Calculated properties

- monoclinic Ge3 Ni1 Pd1 Pt4 [No. 6]: SevenNet-l3i5 (machine-learned potential) (remark: doubtful: the cell and its end members may not have kept one structure) energy relative to the composition-weighted average of Pd2Pt4Ge3 and Ni2Pt4Ge3 in their Amm2 forms -2.947 meV atom⁻¹